Ge_P (site 1 of 2) in Ga6P5As (space group P31m) (1 of 15 replaced) was studied in PET-MAD-S 1.6 (machine-learned potential), where its energy of substitution equals 1.60 eV.
F_O (14-fold site) in Ba3GaO5 (space group I4/mcm) (1 of 20 replaced) was studied in HSE (remark: doubtful: it includes the strain energy of another functional's geometry), where its energy of substitution equals -4.83 eV.
Within r²SCAN, Ti_Hf in HfCr2Al5 (space group C2/m) (1 of 4 replaced) (remark: doubtful: the cells may be in different spin or electronic states, so their differences needn't come from the stated change) is found to have an energy of substitution of -4.01 eV.
Cs substituting for Ba in scheelite-type BaWO4 (space group I41/a) (1 in 4) was studied in GGA-PBEsol, where its energy of substitution equals 5.71 eV.
Within HSE, Zr_Lu in LuPtAl (space group Pnma) (1 of 8 replaced) is found to have an energy of substitution of 0.49 eV.
Within PET-OMat-S (machine-learned potential), Zn_Al (site 1 of 2) in Rh5InAl4 (space group P4/mmm) (1 of 16 replaced) is found to have an energy of substitution of 1.07 eV.
Bi_Sn in VSnO2 (space group R-3m) (1 of 7 replaced) was studied in r²SCAN (remark: doubtful: the cells may differ in a second way, such as a distortion that only some of them made, so their differences needn't come from the stated change), where its energy of substitution equals 0.56 eV.
Within HSE, La_Hf (site 3 of 3) in Hf3TiO8 (space group Pm) (1 of 12 replaced) (remark: doubtful: two programs disagree under PBEsol) is found to have an energy of substitution of 3.14 eV.
Na_Sr in CsSrCO3F (space group Amm2) (1 of 4 replaced) was studied in GGA-PBEsol (remark: doubtful: it relaxed to a cell whose proportions differ from the given one's by over 8%), where its energy of substitution equals 4.88 eV.
Li substituting for Ag in Pd6AgSb (space group P4/mmm) (1 in 4) was studied in TM (remark: doubtful: it includes the strain energy of another functional's geometry), where its energy of substitution equals -0.57 eV.
Within PBEsol+D3(BJ), Ge substituting for As (site 1 of 2) in Ga4As3Sb (space group Pmm2) (1 in 12) (remark: doubtful: it includes the strain energy of another functional's geometry) is found to have an energy of substitution of 0.79 eV.
S substituting for O in Cs2KIrO6 (space group Fm-3m) (1 in 24) was studied in GGA-PBEsol, where its energy of substitution equals 2.28 eV.
Within GGA-PBEsol, Pb_Mo (site 2 of 3) in Ti2Mo5 (space group R-3m) (1 of 20 replaced) is found to have an energy of substitution of 1.81 eV.
Ba substituting for Ca in CaY2ZrAs4 (space group P2/m) (1 in 4) was studied in GGA-PBEsol, where its energy of substitution equals 1.27 eV.
Cl_Te (site 2 of 2) in In4Te2SeS (space group R3m) (1 of 8 replaced) was studied in HSE06+D3(BJ) (remark: doubtful: it includes the strain energy of another functional's geometry), where its energy of substitution equals 0.14 eV.
Within r2SCAN+D3(BJ), Sb substituting for Se in 2H-NbSe2 (space group P63/mmc) (1 in 36) is found to have an energy of substitution of 1.95 eV.
Within DFT-LDA, Ta substituting for Sn in D019 Ti3Sn (space group P63/mmc) (1 in 6) (remark: doubtful: it includes the strain energy of another functional's geometry) is found to have an energy of substitution of 2.01 eV.
Bi substituting for Fe (13-fold site) in Fe5Al8 (space group I-43m) (1 in 10) was studied in DFT-LDA (remark: doubtful: it includes the strain energy of another functional's geometry), where its energy of substitution equals 3.48 eV.
Cl_O in LaYO3 (space group P-6m2) (1 of 18 replaced) was studied in SevenNet-l3i5 (machine-learned potential), where its energy of substitution equals 2.31 eV.
Within r2SCAN+SOC, Ga substituting for Al (14-fold site) in PtNi2Al3 (space group P4/mmm) (1 in 12) is found to have an energy of substitution of 0.64 eV.
O_N (next to 6 Ti) in VTiCN (space group R3m) (1 of 8 replaced) was studied in optPBE-vdW (remark: doubtful: it includes the strain energy of another functional's geometry), where its energy of substitution equals -1.85 eV.
Al_Ge in Ni5CuGe2 (space group Pbam) (1 of 8 replaced) was studied in r2SCAN+SOC (remark: doubtful: it includes the strain energy of another functional's geometry), where its energy of substitution equals -0.96 eV.
Within r²SCAN, Ba_Hf in Hf2Ge (space group I4/mcm) (1 of 16 replaced) is found to have an energy of substitution of 4.34 eV.
N_O (site 1 of 4) in CuZnP2O7 (space group C2) (1 of 28 replaced) was studied in GGA-PBEsol, where its energy of substitution equals 4.20 eV.